Within HSE06 ΔSCF on r2SCAN+rVV10 geometries, a surface O atom (bonded to Hf, and to Hf of the adsorbate; accepting an H bond from O; 0.1 Å above the adsorbate-free surface's top heavy atom) beside the adsorbed product of the step O-Hf(MeCp)2(OMe)* + H2O → O-Hf(MeCp)2(OH)* + MeOH (earlier: Hf(MeCp)2Me(OMe) binds at O-H and loses Me as CH4) on hydroxylated (-111) face of monoclinic-phase HfO2 bearing 2.3 terminal and 2.3 bridging OH groups per square nanometer (adsorbed at a surface density of 0.76 × 10¹⁴ per cm²) (remark: its lab check passed, but had no case like this; the product may have lower forms) is found to have an EB(O 1s) (adsorbate-free surface E_vac = 0, calibrated to one experimental line) of 534.63 eV and an O 1s chemical shift referenced to the substrate's own O 1s line of -0.56 eV.